Simulation summary

PBEsol predicts that a boron dopant on a silicon site in beta-silicon nitride [P6$_{3}$/m] (neutral charge state with 1 unpaired electron) has a boron–nitrogen distance for the 3 closest nitrogen neighbors of 1.60 Å and an interatomic distance r(B–N) to the 4th closest N atom of 1.65 Å.